First-principles data

Formula; Symmetry; Case; Theory; Remark; Result
Nb6C5H; #12; -; r2SCAN meta-GGA; -; net magnetization 0.00 μB per atom
BiSnPtIr2Hf2ScTe; #8; -; r2SCAN meta-GGA; -; enthalpy of formation -0.94 eV atom⁻¹
ZrTeSe2; #2; -; r²SCAN+rVV10; -; net magnetization 0.00 μB per atom
hexagonal Y3Si5; -; -; r2SCAN meta-GGA; -; "second-highest principal plasma energy divided by the highest 0.87; flat-surface absorptance averaged over the solar spectrum 44 %; light transmittance τv of a layer of thickness 10 nm under daylight illumination 19 %; plasmonic figure of merit −ε′/ε″ at 633 nm 0.00; optical reflectance for 633 nm light 57 %; ΔR between polarizations at 633 nm 0 points"
BiCs2Sb; #14; -; r²SCAN+rVV10; -; volume per atom 47.6 A^3/atom
SbSe; P21/m; temperature: 600, bands: hse06, carriers: electrons, doping: 19; strained cells' levels (r²SCAN, without spin-orbit coupling); -; electron deformation potential 1.6 eV
GaIn2AsS3; #156; -; HSE06+D3; -; computed energy gap 1.60 eV
In4Te7Se3; Pm; -; r²SCAN+rVV10; -; enthalpy of formation -0.37 eV atom⁻¹
Be2Mg3N3F; #11; -; G₀W₀@r²SCAN; -; "computed G0W0+SOC direct band gap 4.19 eV; computed minimum direct gap minus fundamental gap from G0W0 with spin-orbit coupling 0.00 eV"
Cu2TlSbS4; #40; -; HSE06 hybrid DFT; -; net magnetization 0.00 μB per atom
PbNb6Te; #129; -; r²SCAN+rVV10; -; enthalpy of formation -0.11 eV atom⁻¹
K6GeO4(SO4); P21; -; HSE06 hybrid DFT; -; computed energy gap 4.67 eV
Sn5Ba3KSbO16; #11; -; r2SCAN meta-GGA; -; enthalpy of formation -2.15 eV atom⁻¹
rock-salt CaPo; -; carriers: holes; a thermal average over PBEsol's bands (fitted to HSE06's, with spin-orbit coupling); -; hole transport effective mass m*σ from HSE06 bands 0.361 m_e
CrCuS2; #186; -; r²SCAN+rVV10; without LO-TO splitting; highest-frequency Γ mode without LO–TO splitting 407 cm^-1
Ni3Li; #221; -; r2SCAN meta-GGA; -; enthalpy of formation 0.07 eV atom⁻¹